DFT results

Task: estimate the PBEsol+DMFT result for AgCu₂GaS₄ (Pmn2₁) (uniaxial strain ε = -2% along [001]).
Answer: theoretical band-gap energy 0.0 eV

Q: What does LDA give for Cd₄Se₃Te (P4/mmm)?
A: The density of states within about 0.2 eV of the Fermi energy is 0.314 states/eV per atom.

Q: What does r²SCAN give for Ba₂GaNbO₆ (Fm3̄m) (remark: doubtful)?
A: The CBM effective mass is 1.72 mₑ.

Task: estimate the r2SCAN+D3(BJ) result for Zr₃TiS₂Se₆ (C2/m).
Answer: V/N 24 Å3/atom

Task: estimate the r2SCAN+D3(BJ) result for RuO4 (C2/c) (+1% biaxial strain in the (001) plane).
Answer: theoretical band-gap energy 2.6 eV

Q: What does PBEsol give for Cd₇BeS₆Se₂ (P3m1)?
A: The V/N is 24 Å3/atom.

Q: What does MACE-MPA-0 (machine-learned potential) give for NbPt₇ (Fm3̄m)?
A: The longitudinal sound velocity vl (polycrystalline) is 4.309 km/s, the S-wave velocity of the polycrystalline material is 1.991 km/s and the elastic-constant Debye temperature TD is 265.4 K.

Q: What does r²SCAN give for Co₂Cu₅ (R3̄m)?
A: The net magnetic moment μ is 0.5 μ_B/atom.

Q: What does r²SCAN give for TiVO₄ (P2₁2₁2₁)?
A: The net magnetic moment μ is 0.2 μ_B/atom.

Task: estimate the PBEsol result for NbW₂Mo₈ (C2/m) ((010)-plane biaxial strain: -2.4%).
Answer: density of states within about 0.4 eV of the Fermi energy 0.550 states/eV per atom, E_strained − E_unstrained 31.70 meV/atom and direction-averaged in-plane stress σip (positive for tension) -13.99 GPa

Task: estimate the r²SCAN result for CoPt4Ni8 (C2/m).
Answer: density of states within about 0.4 eV of the Fermi energy 1.076 states/eV per atom, spin polarization near the Fermi level -68.56 % and maximum atom-resolved spin moment 2.036 μB

Task: estimate the MACE-MPA-0 (machine-learned potential) result for Ba₂Ag₂Bi₂Se₃S₃ (Pm).
Answer: E_f -0.9 eV atom⁻¹

Q: What does PET-OMat-S (machine-learned potential) give for HfMnRhCo (F4̄3m) (remark: without LO-TO splitting)?
A: The top zone-centre optical mode is 201 cm-1.

Q: What does r²SCAN give for Pt₂In (P6₃/mmc) (ε_biax = +2% in the (0001) plane, all other strains zero)?
A: The average nearest-neighbour interatomic distance is 2.729 Å, the distance from platinum to the closest atom in its first coordination shell is 2.678 Å and the maximum first-shell bond length around platinum is 3.030 Å.

Q: What does MACE-MPA-0 (machine-learned potential) give for SrPt2GaAl (I-4m2)?
A: The E_f is -0.9 eV atom⁻¹.

Task: estimate the PET-OMat-S (machine-learned potential) result for MgNbRh₂ (Fm3̄m).
Answer: V/N 16 Å3/atom

Q: What does PBEsol give for Al4Se4TeS (Pmm2) (+3% biaxial strain in the (100) plane)?
A: The E_strained − E_unstrained is 8.597 meV/atom and the direction-averaged in-plane stress σip (positive for tension) is 1.674 GPa.

Task: estimate the DD-RSH-CAM result for Na₄HClBr₂ (P2/m).
Answer: theoretical direct gap Eg,dir 6.468 eV

Q: What does r2SCAN+D3(BJ) give for Ta₂Sn₃S₁₀ (P3̄m1) (cell parameters taken from Ta₂Sn₃Se₁₀)?
A: The density of states within about 0.4 eV of the Fermi energy is 0.319 states/eV per atom.

Q: What does WC give for Zn₅CdSiO₈ (Immm) (remark: doubtful: it includes the strain energy of another functional's geometry)?
A: The E_f is -1.6 eV atom⁻¹.

Task: estimate the PBE+U result for Fe₃CoCr₈O₁₆ (P4̄m2).
Answer: net magnetic moment μ 0.3 μ_B/atom

Q: What does r²SCAN give for AgLiWO₄ (I4̄)?
A: The CBM effective mass is 0.70 mₑ.

Q: What does GAM give for Co₂Cu₄Al (C2/m)?
A: The density of states within about 0.2 eV of the Fermi energy is 0.772 states/eV per atom, the spin polarization near the Fermi level is -57.55 % and the maximum atom-resolved spin moment is 1.504 μB.

Q: What does PBEsol give for VCo2Ga (Fm-3m)?
A: The density of states within about 0.4 eV of the Fermi energy is 0.722 states/eV per atom, the spin polarization near the Fermi level is 42.53 % and the maximum atom-resolved spin moment is 0.896 μB.